GeSi2S6 (C2/c, monoclinic), at 300 K by DFT (r2SCAN) -> lattice thermal conductivity 3.0 W/(m K), isotopically pure lattice thermal conductivity 3.1 W/(m K), lattice thermal conductivity in 100 nm grains 2.1 W/(m K), lattice thermal diffusivity 2.0 mm²/s, isochoric heat capacity 1.52 MJ/(m³ K), heat capacity weighted anharmonic linewidth percent of frequency 1.4
MnIrS3 (R-3, rhombohedral), at 300 K by DFT (r2SCAN) (remark: metallic, and in good metals electrons carry most of the heat; the lattice part leaves out scattering by electrons, so may be too high) -> lattice thermal conductivity 6.8 W/(m K), isotopically pure lattice thermal conductivity 6.9 W/(m K), lattice thermal conductivity in 100 nm grains 3.6 W/(m K), lattice thermal diffusivity 3.2 mm²/s, isochoric heat capacity 2.12 MJ/(m³ K), heat capacity weighted anharmonic linewidth percent of frequency 1.2
CuGa3P2Se2 (P-4m2), at 600 K by DFT (r2SCAN) -> lattice thermal conductivity (a) 5.4 W/(m K), lattice thermal conductivity (b) 5.4 W/(m K), lattice thermal conductivity (c) 3.1 W/(m K)
NbAu2 (P6/mmm, hexagonal), at 600 K by DFT (r2SCAN) (remark: These force constants put the top of the spectrum at 198 cm⁻¹, where frozen waves give 189, so the fit is doubtful; metallic, and in good metals electrons carry most of the heat; by PBEsol + spin-orbit coupling, their part is 53 W/(m K) at 300 K; the lattice part leaves out scattering by electrons, so may be too high) -> lattice thermal conductivity 5.1 W/(m K), isotopically pure lattice thermal conductivity 5.1 W/(m K), lattice thermal conductivity in 100 nm grains 4.4 W/(m K), lattice thermal diffusivity 2.1 mm²/s, isochoric heat capacity 2.39 MJ/(m³ K), heat capacity weighted anharmonic linewidth percent of frequency 2.6
Sr5Sb3F (I4/mcm, tetragonal), at 600 K by r2SCAN+rVV10 -> lattice thermal conductivity 0.54 W/(m K), isotopically pure lattice thermal conductivity 0.54 W/(m K), lattice thermal conductivity in 100 nm grains 0.50 W/(m K), lattice thermal diffusivity 0.42 mm²/s, isochoric heat capacity 1.27 MJ/(m³ K), heat capacity weighted anharmonic linewidth percent of frequency 6.9
LuBiO3 (Pnma, orthorhombic), at 600 K by DFT (r2SCAN) -> lattice thermal conductivity 2.5 W/(m K), isotopically pure lattice thermal conductivity 2.5 W/(m K), lattice thermal conductivity in 100 nm grains 2.1 W/(m K), lattice thermal diffusivity 0.92 mm²/s, isochoric heat capacity 2.75 MJ/(m³ K), heat capacity weighted anharmonic linewidth percent of frequency 5.8
Ca2Pt3O8 (R-3m, rhombohedral), at 600 K by DFT (r2SCAN) -> lattice thermal conductivity (a) 14 W/(m K), lattice thermal conductivity (b) 14 W/(m K), lattice thermal conductivity (c) 6.8 W/(m K)
Ba3Hf2O5S2 (I4/mmm), at 600 K by DFT (r2SCAN) -> lattice thermal conductivity 2.4 W/(m K), isotopically pure lattice thermal conductivity 2.4 W/(m K), lattice thermal conductivity in 100 nm grains 2.0 W/(m K), lattice thermal diffusivity 1.1 mm²/s, isochoric heat capacity 2.18 MJ/(m³ K), heat capacity weighted anharmonic linewidth percent of frequency 4.6